Crystal & Symmetry & System & Theory & Remark & Result \\
\hline
rhombohedral perovskite LAO & - & In_i, in the most stable geometry along its diffusion pathway & r2SCAN meta-GGA & rough, as the host's stress is far from linear; depends on the cell's size; a rival form or path lies close; not checked against measurements & relaxation volume for q = +1, E_F at the VBM 31.7 Å^3; relaxation volume for q = +1, E_F at the CBM 30.8 Å^3 \\
adsorbate-free GaAs(110) at an in-plane lattice strain of −1.5% & - & reaction PH3(g) → PH2* + H* (dissociative adsorption; PH2 goes to the Ga atom and H to the As atom) at two bonded surface atoms (bare Ga and bare As), A = 1.31 nm² per surface cell & HSE06-D3(BJ)//r2SCAN+rVV10 & not checked against measurements & adsorption energy before reaction (negative if bound) -0.95 eV; product energy referenced to the separated reactants -0.66 eV \\
M-phase (P21/c) ZrO2 (-111) film with 6 layers of metal ions and vacuum on both sides & - & H2O coverage of 2 per face, 2 Gd in place of Zr and 1 missing O per 44 Å² cell, dopants in the second cation plane from the surface & r2SCAN+rVV10 & not checked against measurements & average ECN of Gd 7.0; average Gd bond length 2.332 Å; average Bader effective charge of Gd 2.12 e; Gd–Gd nearest-neighbour separation 3.69 Å; distance from the O vacancy to the nearest Gd atom 3.47 Å; avg. bond-vector change (far from dopants) 0.07 Å \\
low-cristobalite SiO2(101) with 4.9 F per nm² & - & etch step (*O)2SiF2 + Cl(g) → (*O)SiClF2 + *O• (Cl• breaking the Si-O back bond, from the Si side; once the site has reacted with 1 HF), surface area of 1.63 nm² per cell & HSE06-D3(BJ)//r2SCAN+rVV10 with a ωB97M-V cluster correction & not checked against measurements; without the halogen atom's spin-orbit coupling & adsorption energy before reaction (negative if bound) -0.16 eV; energy of reaction, separated reactants to product 1.03 eV \\
prereaction complex for gas-phase formation of W(OH)4Cl and HCl from W(OH)3Cl2 and H2O by protonolysis & - & doublet state & PW6B95-D3(BJ)//ωB97X-D3(BJ) & not checked against measurements; strong spin-orbit coupling is left out & H_rel (298 K, separated reactants as zero) -57.0 kJ mol⁻¹ \\
bare Ni(111) & - & ordered monolayer of the alcohol C4H10O (R-OH → RO* + ½ H2, R = butyl), 4.81 molecules per nm², 1 per cell & optB88-vdW on rev-vdW-DF2 geometries & not checked against measurements; noisy by about 0.05 eV & substrate workfunction (WF) before SAM deposition 5.38 eV \\
a Ge vacancy near the interface of SiO2 on Ge(001) & - & 0.8 Å into the Ge from interface 1, at a site bonded to 2 Ge + 2 O & HISS & one site in one model; one charge is only metastable; the defect moves or rebonds away from this site; a nearby site is lower; a lower state of another sort isn't counted; includes a wider rearrangement of the stack; not converged with the cell's size; the same calculation in HSE06 missed its lab check & (-2/-3) charge transition level above the Ge VBM 0.94 eV \\
an N dangling bond (backed by three Ga) near the interface of SiO2 on the polar faces of GaN & - & 0.9 Å into the GaN from interface 2, the N face, (000-1), of GaN against SiO2, total charge 0, reaction: N-H → bare N + H on a nearby anion & HISS + transition-state theory with a kT/h prefactor & one path at one site in one model; not checked against measurements & log₁₀ of the forward reaction rate (s⁻¹) including zero-point energy at 125 °C -1.2; log₁₀ of the forward reaction rate (s⁻¹) including zero-point energy at 400 °C 4.8 \\
aqueous Si-Cl bond hydrolysis in the halogen-etched Si model cluster Si(SiH3)3-Cl & - & model with 2 extra explicit waters, reacting associatively in pure water & B3LYP-D4/C-PCM & this method missed its lab check & Gibbs energy change at 25 °C on going from the structure at the foot of the ωB97M-V barrier to the one at its top 40.4 kJ mol⁻¹ \\
beta-Ga2O3 & C2/m & Al on Ga's site next to Li on Ga's site, charge -2, on the Ga site with 6 O at 1.94 to 2.07 Å, atom: O with 1 Ga at 1.79 Å, 1 Al at 1.80 Å and 1 Li at 2.03 Å, 1.8 Å from the defect & r2SCAN ΔSCF & such values missed their lab check & O 1s core-level shift relative to the same site in the perfect crystal -1.72 eV; ΔE_B(O 1s) relative to the perfect-crystal O site average -1.94 eV; initial-state component of the oxygen 1s XPS chemical shift, referenced to the same crystallographic site in the defect-free host -1.98 eV; final-state term of the O 1s CLS (referenced to the equivalent site in the defect-free bulk) 0.26 eV \\
2H-aluminum nitride & - & Mg_Al-v_N associate, charge +1, spin 1/2, about Cs symmetry, nucleus: N with 4 Al at 1.85 to 1.91 Å, 1.85 Å from the atom with the most spin, mean of 2 alike & DD-PBE0 on HSE06 geometries & - & ¹⁴N Fermi contact hyperfine constant 5.73 MHz; ¹⁴N anisotropic hyperfine constant b (A∥ = a + 2b) 1.72 MHz; ¹⁴N quadrupole coupling constant e²qQ/h 0.46 MHz; Voronoi spin population of the atom 0.032 electrons \\
amorphous In-Ga-O with In:Ga = 2:1 & - & In atom (bonded to 6 O; 3.55 Å from the defect) at an O vacancy holding two H (charge 0; as two H on metals; the missing O was bonded to 2 In and 2 Ga; nearest metals Ga at 2.0 Å, Ga at 2.0 Å, In at 2.6 Å, In at 2.6 Å and Ga at 3.5 Å) & r2SCAN meta-GGA & such values missed their lab check, which had only other elements; a learned potential made the glass & ¹¹⁵In NQCC (C_Q) 370 MHz; quadrupolar asymmetry parameter η_Q 0.79 \\
(0001) surface of GaN, three quarters of its topmost gallium atoms capped by NH2 and the remainder by NH3, after exchanging 5.7 NH2 per square nanometer for chlorine & - & surface area of 1.05 nm² per cell & HSE06//r2SCAN+rVV10 & the polar slab has an unscreened field & ΔV_vac relative to the unmodified surface, referenced to the bulk-like potential in the slab interior 1.35 eV \\
S vacancy with added H near the interface of h-BN on monolayer MoS2 & - & z = 1.5 Å into the MoS2 monolayer, with z = 0 at interface 1 & r2SCAN+rVV10 & one site in one model; includes a wider rearrangement of the stack; a broken-symmetry spin state; not checked against measurements & energy required to remove the H atom to a free neutral atom at fixed defect charge -1 2.81 eV; energy to remove the bound H as a free atom, with E_F at the CBM of monolayer MoS2 2.81 eV \\
decomposition of *SiHCH3 to *CH3 and *SiH over ScSi(010) terminated by both Sc and Si (lattice constants c < a < b) & - & - & harmonic transition-state theory on optB88-vdW//rev-vdW-DF2 & the same calculation in rev-vdW-DF2 missed its lab check on barriers & log10(k_f/s⁻¹) at 200 °C 8.4; log10(k_f/s⁻¹) at 300 °C 9.3; log10(k_f/s⁻¹) at 400 °C 9.9; log10 of the backward rate constant in site⁻¹ s⁻¹ at 300 °C and unit coverages 5.3 \\
reaction Ni(CH2CHCH2)(Cp)* → Ni(CH2CHCH2)* + (Cp)* on Ni/Si-terminated NiSi(111) precovered with 1.9 (Cp) per nm² & - & in-plane cell area 1.54 nm² & harmonic transition-state theory on optB88-vdW//rev-vdW-DF2 & the same calculation in rev-vdW-DF2 missed its lab check on clean surfaces' barriers; a lower path may have been missed; may be too fast, as any rise to the separated fragments isn't counted & log10(k_f/s⁻¹) at 200 °C 7.1; log10(k_f/s⁻¹) at 300 °C 8.4; log10(k_f/s⁻¹) at 400 °C 9.3; log10 of the reactive sticking probability at 300 °C, assuming no blocking by the layer 0.0 \\
AlH3Cl on Al/Cu-terminated θ-CuAl2(101) & - & - & RPBE//rev-vdW-DF2 & the same calculation in rev-vdW-DF2 missed its lab check; some starts fell apart, so it may be short-lived & E_f [reference phases: Al(s), HCl(g), H2(g)] -0.90 eV \\
zinc at the Σ5 [001](310) symmetrical tilt grain boundary in fcc rhodium & - & 1.09 solute atoms/nm² & DFT (PBEsol) & the same calculation in r2SCAN missed its lab check & segregation energy at the most stable site, relative to the most stable site in bulk Rh (negative = bound) -0.20 eV \\
fluorine substituting for oxygen in amorphous gallium zinc oxide with Ga:Zn = 1:2 & - & at the oxygen site with four zinc nearest neighbours at 1.90, 1.92, 1.95 and 2.04 Å prior to defect formation & HISS & a learned potential made the glass; not checked against measurements; one site in one model & Fermi level, counted upwards from the conduction band minimum, at which the ion takes two electrons and parts into a neutral O vacancy and a distant ion (charge +1) -0.12 eV \\
Br/Si(100)-(2×1) (two Br per dimer, one on each atom) & - & one impact of a neutral 25 eV Xe atom, incidence normal to the surface, impact site 0.1 Å from the uppermost Si atom, passing 0.77 Å from Br sitting 2.1 Å above the top and 0.10 Å from Si sitting at the top, target at 0 K & PBEsol on r2SCAN geometries & not checked against measurements; one trajectory, not a mean & lasting change in total energy on going from the undisturbed target and free incident particle to the relaxed target plus any departed particles at rest 4.89 eV \\
short-circuited TiN(111)/ZrO2(001)/TiN(111) capacitor with a polar Pca2_1 film and Ti-terminated electrodes & - & 8 cation planes thick, rock-salt TiN strained to fit the film, abrupt single-domain model, polarization counted from cubic fluorite, with 1/2 O removed for each outermost cation at its top interface, polarized toward the top interface & RPBE on r2SCAN+rVV10 geometries & the same calculation in HSE06 missed its lab check; a band edge is near the Fermi level in r2SCAN+rVV10, so carriers may spill into the film; electrons in the film probably pin an interface's barrier & φ_Bn at the interface where P points from the electrode into the film 0.75 eV; conduction-band offset from the electrode Fermi level (P toward the interface) 0.20 eV; φ_Bp at the interface where P points from the electrode into the film 3.21 eV; p-type SBH (polarization into the interface) 3.76 eV \\
α-Al2O3 (0001), clean surface & - & reaction Al* + 3 HCl(g) + 2 THF(g) → Al vacancy holding 3 H + AlCl3(THF)2(g) at a top Al atom (originally bonded to 3 O), surface area of 1.37 nm² per cell & HSE06-D3(BJ)//r2SCAN+rVV10 & not checked against measurements & overall reaction energy per atom removed -3.42 eV \\
baddeleyite-type hafnia & - & Sn_Hf-Cu_i associate, charge 0, spin 1/2, about C1 symmetry, nucleus: O with 1 Cu at 2.03 Å and 3 Hf at 2.12 to 2.18 Å, 2.58 Å from the atom with the most spin & r2SCAN on HSE06 geometries & this charge is never the stable one; in a test radical the isotropic part was over 25% off the all-electron value & a_iso(¹⁷O) -106 MHz; A_dip(¹⁷O) (A∥ = A_iso + 2A_dip) -13.1 MHz \\
a single P adatom on bare CoSi2(111), ending in a Si-Co-Si trilayer & - & - & transition-state theory on rev-vdW-DF2 & the same calculation in r2SCAN+rVV10 missed its lab check on barriers; the prefactor is assumed, and may be tenfold off & single-path hopping rate in the most favourable direction at 25 °C 3.4e+07 s⁻¹; single-path hopping rate in the most favourable direction at 100 °C 4.9e+08 s⁻¹; single-path hopping rate in the most favourable direction at 250 °C 1.1e+10 s⁻¹; single-path hopping rate in the most favourable direction at 400 °C 6.6e+10 s⁻¹ \\
decomposition of adsorbed Mo(NH2)(CO)5 to adsorbed Mo(NH2)(CO)4 and CO over the Mo/N-terminated (001) surface of β-Mo2N & - & - & harmonic transition-state theory on r2SCAN+rVV10//rev-vdW-DF2 & the same calculation in rev-vdW-DF2 missed its lab check on barriers; only an estimate, as no saddle converged & log10(k_f/s⁻¹) at 200 °C 12.0; log10(k_f/s⁻¹) at 300 °C 12.1; log10(k_f/s⁻¹) at 400 °C 12.2 \\
rutile titanium dioxide & P42/mnm & Ga_Ti-Ga_Ti associate, charge -1, spin 1/2, about C2 symmetry, nucleus: O with 3 Ti at 1.94 to 2.00 Å, 2.74 Å from the atom with the most spin, mean of 4 alike & PBEsol on HSE06 geometries & this charge is never the stable one & a_iso(¹⁷O) -2.21 MHz; A_dip(¹⁷O) (A∥ = A_iso + 2A_dip) -5.44 MHz; e²qQ/h for ¹⁷O 1.15 MHz; Voronoi spin population of the atom 0.033 electrons \\
amorphous In-Ga-O with In:Ga = 1:2 & - & O atom (of a hydroxyl; neighbours Ga at 1.91 Å (which has 4 O), In at 2.29 Å (6 O), In at 2.33 Å (6 O); H at 0.991 Å; 0.99 Å from the defect) at interstitial H (charge +1; as a hydroxyl; nearest metals Ga at 2.4 Å, Ga at 2.5 Å, In at 2.5 Å, Ga at 2.6 Å and In at 2.8 Å) & HSE06 on r2SCAN geometries & such values missed their lab check; a learned potential made the glass & nuclear quadrupole coupling constant C_Q of ¹⁷O -5.01 MHz; quadrupolar asymmetry parameter η_Q 0.18 \\
cubic scandia & - & v_Sc-H_i associate, charge 0, C1 symmetry, local vibrational mode: the 2nd highest of 4, a bend or wag of H across its bond to O & HSE06 at r2SCAN's lattice & - & harmonic vibrational frequency 920 cm⁻¹ \\
monoclinic zirconium dioxide & - & Ga_Zr-Ta_Zr associate, q = -1, S = 1/2, approximately C1 symmetry & HSE06 hybrid DFT & - & N↑ − N↓ summed over all Ga atoms 0.00 electrons; N↑ − N↓ summed over all O atoms 0.25 electrons; N↑ − N↓ summed over all Ta atoms 0.61 electrons; N↑ − N↓ summed over all Zr atoms 0.14 electrons \\
Ta substitutional for Si at the C11b MoSi2 (211) twin boundary & - & one segregated atom for every 0.85 nm² of boundary & RPBE & not checked against measurements & Rice-Wang strengthening energy per solute atom (positive = strengthening, negative = embrittling), solute left at its as-cleaved site 1.26 eV \\
Al2Y & Fd-3m & added Y atom, having taken the site of one Al, which it pushed off & RPBE + defect scattering theory & not checked against measurements; less reliable, as a host atom has left its site & specific residual resistivity (dilute limit) 68.3 μΩ cm per at.% \\
wurtzite AlN co-doped with Mg (8.33% of cation sites) and Ti (8.33% of cation sites) & - & uniform switching path through layered-hexagonal, (0001) film, ε_biax = +3%, one quasirandom Al40Mg4Ti4N48 cell & HSE06 on r2SCAN+rVV10 geometries & not checked against measurements & polarization switching barrier 122.3 meV per formula unit \\